| Formula | Symmetry | Case | Theory | Result |
|---|---|---|---|---|
| PdNb2Te6 | - | 2D sheet | LDA | work function φ 4.97 eV |
| Mg6ZnAl | Cmmm | Cmmm order | r2SCAN | heat of formation 0.00 eV per atom |
| Hf3Rh2PdAl3 | P-62m | -1% biaxial strain parallel to (0001) | r2SCAN | unit cell dimension a 7.059 Å; c-axis lattice parameter 3.509 Å; density ρ 10.19 g cm⁻³; average nearest-neighbour interatomic distance 2.635 Å; shortest bond length from Pd to its first coordination sphere 2.529 Å; d_max from Pd to its first coordination shell 2.529 Å |
| Ba2Cu2Cd2O5 | C2/m | - | PBEsol | heat of formation -1.43 eV per atom |